{"compound": "KLi2SrAs2", "space_group": "P-3m1", "system": "no spin", "method": "DFT (r2SCAN)", "ΔHf [eV per atom]": -0.82}
{"compound": "RbNaMg2H6", "space_group": "P4/mmm", "method": "r2SCANh", "ΔHf [eV per atom]": -0.30}
{"compound": "K2BaCrAs2", "space_group": "C2/m", "method": "DFT (r2SCAN)", "ΔHf [eV per atom]": -0.63}
{"compound": "La4Fe3O12", "space_group": "P-1", "method": "r2SCAN+U", "ΔHf [eV per atom]": -2.71}
{"compound": "cesium germanium chloride (CsGeCl3)", "space_group": "P212121", "method": "r2SCAN+rVV10", "ΔHf [eV per atom]": -1.58}
{"compound": "ScTc2Si", "space_group": "Fm-3m", "method": "DFT (r2SCAN)", "ΔHf [eV per atom]": -0.27}
{"compound": "LiFe6PtN2", "space_group": "Immm", "method": "DFT (r2SCAN)", "ΔHf [eV per atom]": -0.19}
{"compound": "Fe3CoSi2", "space_group": "P-3m1", "method": "DFT (r2SCAN)", "ΔHf [eV per atom]": -0.27}